Computed values

compound  symmetry  method  shear modulus of elasticity [GPa]  Young's modulus of elasticity [GPa]
PrScS3  Pnma  DFT-r2SCAN  39  101
monoclinic NaHoGe₂Te₄  P2₁/m, monoclinic  r2SCAN+rVV10  23  56
NiAs2O4  P42/mbc  DFT-r2SCAN  31  81
monoclinic NiTe₃  P2/m, monoclinic  r2SCAN+rVV10  22  57
tetragonal ordered Mg₅.₇₅Zn₀.₂₅SbAsN₂  P4/mmm, tetragonal  DFT-r2SCAN  72  170
monoclinic Ca₂C₃  C2/m, monoclinic  r2SCAN+rVV10  46  117
Zr2GeAsSeS  P-4m2  DFT (LDA)  62  159
NaTaTe2  P63/mmc  r2SCAN+rVV10  35  87
Ti3S  P4/nmm  DFT-PBEsol  56  146
orthorhombic Co₃PtN  Cmcm, orthorhombic  DFT-r2SCAN  57  154
K8Ag8Mg8HfSn7O32  P1  r2SCAN+rVV10  41  110
hexagonal LiBaAs  P6₃/mmc, hexagonal  DFT-r2SCAN  29  70
rhombohedral ThCo₃  R3̄m, rhombohedral  DFT-r2SCAN  40  107
rhombohedral NdHoB₂N₄  R32, rhombohedral  DFT-r2SCAN  75  196
rhombohedral MgSi₂C₂  R3̄m, rhombohedral  DFT-r2SCAN  147  341
rhombohedral Co₄Ge  R3̄m, rhombohedral  DFT-r2SCAN  84  221